{"compound": "quartz-type GeO2", "system": "N on the O site, charge 0, spin 1/2, about C1 symmetry, nucleus: O with 2 Ge at 1.74 Å, 2.85 Å from the atom with the most spin", "method": "r2SCAN on HSE06 geometries", "quadrupole coupling eQVzz/h of ¹⁷O [MHz]": -7.32, "net spin on the atom (in its Voronoi cell) [electrons]": 0.003}
{"compound": "HfZrO4", "space_group": "Pc, no. 7", "system": "oxygen divacancy, polar orthorhombic phase, Hf and Zr in alternate (001) planes, charge +1, spin 1/2, on the O site with 1 Hf and 2 Zr at a mean 2.11 Å and the O site with 2 Hf and 2 Zr at a mean 2.19 Å, about C1 symmetry, nucleus: O with 2 Hf at 2.06 to 2.11 Å and 1 Zr at 2.11 Å, 3.29 Å from the atom with the most spin", "method": "r2SCAN on HSE06 geometries", "quadrupole coupling eQVzz/h of ¹⁷O [MHz]": 1.05, "net spin on the atom (in its Voronoi cell) [electrons]": 0.036}
{"compound": "low quartz (SiO2)", "system": "Si vacancy defect, charge -1, spin 1/2, about C1 symmetry, nucleus: O with 1 Si at 1.64 Å, with the most spin", "method": "r2SCAN on HSE06 geometries", "remark": "this charge is never the stable one", "quadrupole coupling eQVzz/h of ¹⁷O [MHz]": -13.3, "net spin on the atom (in its Voronoi cell) [electrons]": 0.814}
{"compound": "ZnO", "system": "O vacancy defect neighboring N on the O site, charge +2, spin 1/2, about Cs symmetry, nucleus: O with 4 Zn at 1.96 to 2.00 Å, 3.17 Å from the atom with the most spin, mean of 2 alike", "method": "r2SCAN on HSE06 geometries", "quadrupole coupling eQVzz/h of ¹⁷O [MHz]": -0.91, "net spin on the atom (in its Voronoi cell) [electrons]": 0.054}
{"compound": "bixbyite In2O3", "space_group": "Ia-3", "system": "F on O's site next to Mg on In's site, charge +1, spin 1/2, on the In site with 6 O at a mean 2.18 Å, about C1 symmetry, nucleus: O with 2 In at 2.19 to 2.29 Å and 1 Mg at 2.22 Å, with the most spin", "method": "r2SCAN on HSE06 geometries", "quadrupole coupling eQVzz/h of ¹⁷O [MHz]": -11.6, "net spin on the atom (in its Voronoi cell) [electrons]": 0.685}
{"compound": "monoclinic ZrO2", "system": "Mg on the Zr site, charge -1, spin 1/2, about C1 symmetry, nucleus: O with 3 Zr at 2.05 to 2.20 Å, 2.71 Å from the atom with the most spin", "method": "HSE06", "remark": "this charge is never the stable one; the sign means little, as η is near 1", "quadrupole coupling eQVzz/h of ¹⁷O [MHz]": -1.23, "field-gradient asymmetry η": 0.94}
{"compound": "theta-Al2O3", "space_group": "C2/m", "system": "vacancy of Al, charge +2, spin 3/2, on the Al site with 4 O at a mean 1.77 Å, about C1 symmetry, nucleus: O with 3 Al at 1.80 to 1.96 Å, 2.98 Å from the atom with the most spin", "method": "r2SCAN on HSE06 geometries", "remark": "a lower, rearranged state exists; the state is in doubt; the ground state is unsure", "quadrupole coupling eQVzz/h of ¹⁷O [MHz]": -6.16, "net spin on the atom (in its Voronoi cell) [electrons]": 0.464}
{"compound": "hexagonal La2O3", "system": "H in an interstitial position neighboring H in an interstitial position, charge -1, spin 1/2, about C2 symmetry, nucleus: O with 4 La at 2.36 to 2.45 Å and 1 H at 2.46 Å, 2.46 Å from the atom with the most spin, mean of 2 alike", "method": "r2SCAN on HSE06 geometries", "remark": "this charge is never the stable one", "quadrupole coupling eQVzz/h of ¹⁷O [MHz]": -0.50, "net spin on the atom (in its Voronoi cell) [electrons]": 0.057}
{"compound": "monoclinic HfO2", "system": "Ru on the Hf site, charge 0, spin 1, about C1 symmetry, nucleus: O with 3 Hf at 2.15 to 2.28 Å and 1 Ru at 2.19 Å, 2.19 Å from the atom with the most spin", "method": "r2SCAN on HSE06 geometries", "quadrupole coupling eQVzz/h of ¹⁷O [MHz]": -2.67, "net spin on the atom (in its Voronoi cell) [electrons]": 0.027}
{"compound": "β-Ga2O3", "space_group": "C2/m, no. 12", "system": "Ni on the Ga site, charge 0, spin 1/2, on the Ga site with 6 O at a mean 2.00 Å, about C1 symmetry, nucleus: O with 3 Ga at 1.88 to 2.13 Å and 1 Ni at 1.89 Å, 1.89 Å from the atom with the most spin", "method": "HSE06", "remark": "the sign means little, as η is near 1", "quadrupole coupling eQVzz/h of ¹⁷O [MHz]": -3.48, "field-gradient asymmetry η": 0.96}
{"compound": "HfSiO4", "space_group": "I41/amd, no. 141", "system": "N on the O site, charge 0, spin 1/2, about Cs symmetry, nucleus: O with 1 Si at 1.62 Å and 2 Hf at 2.11 to 2.26 Å, 2.81 Å from the atom with the most spin, mean of 2 alike", "method": "r2SCAN on HSE06 geometries", "remark": "the sign means little, as η is near 1", "quadrupole coupling eQVzz/h of ¹⁷O [MHz]": 2.45}
{"compound": "InGaZnO4", "space_group": "P2/m, no. 10", "system": "F in an interstitial position neighboring Mg on the Zn site, Ga and Zn ordered in rows, charge 0, spin 1/2, about C1 symmetry, nucleus: O with 1 Ga at 1.88 Å and 2 Zn at 1.97 to 2.02 Å, 2.27 Å from the atom with the most spin", "method": "r2SCAN on HSE06 geometries", "remark": "a lower, rearranged state exists", "quadrupole coupling eQVzz/h of ¹⁷O [MHz]": -4.24, "net spin on the atom (in its Voronoi cell) [electrons]": 0.322}
{"compound": "rutile SnO2", "space_group": "P42/mnm, no. 136", "system": "Ga on the Sn site, charge +1, spin 1, about C2v symmetry, nucleus: O with 1 Ga at 1.98 Å and 2 Sn at 2.09 Å, 2.8 Å from the atom with the most spin, mean of 2 alike", "method": "r2SCAN on HSE06 geometries", "quadrupole coupling eQVzz/h of ¹⁷O [MHz]": 5.54, "net spin on the atom (in its Voronoi cell) [electrons]": 0.080}
{"compound": "anatase TiO2", "system": "Ti vacancy defect, charge -1, spin 1/2, about Cs symmetry, nucleus: O with 1 O at 1.31 Å and 1 Ti at 2.04 Å, part of the defect and with the most spin", "method": "HSE06", "remark": "this charge is never the stable one; the state is in doubt; the sign means little, as η is near 1", "quadrupole coupling eQVzz/h of ¹⁷O [MHz]": 13.4, "field-gradient asymmetry η": 0.99}